- TiNi5Al4 [P4/mmm]: vdW-DF3-opt2 volume 12 Å³/atom
- ScNbO4 [C2/c]: HSE06 (remark: doubtful: it includes the strain energy of another functional's geometry) formation energy -3.2 eV/atom
- Ag2CdO4 [I41/a]: PBEsol mean electron effective mass 2.78 m_e
- HfMo2O8 [P-3m1, #164]: rVV10 (remark: doubtful: it relaxed to a cell whose proportions differ from the given one's by over 8%) elastic constant C44 -28.93 GPa